Computed values

formula	symmetry	system	functional	remark	principal ²⁷Al hyperfine value (smallest in size) [MHz]	principal ²⁷Al hyperfine value (middle in size) [MHz]	principal ²⁷Al hyperfine value (largest in size) [MHz]
AlN (aluminum nitride)	-	Tc_{Al}, charge +1, spin 1/2, about Cs symmetry, nucleus: Al with 4 N at 1.86 to 1.92 Å, 3.14 Å from the atom with the most spin, mean of 2 alike	hybrid DFT (HSE06)	the isotropic part lacks core polarization	5.07	5.56	8.76
alpha-alumina	R-3c	nearest-neighbor O_{i}–Y_{Al} pair, charge +2, spin 1, about C1 symmetry, nucleus: Al with 6 O at 1.80 to 2.04 Å, 3.19 Å from the atom with the most spin	hybrid DFT (HSE06)	the isotropic part lacks core polarization	4.33	5.36	11.2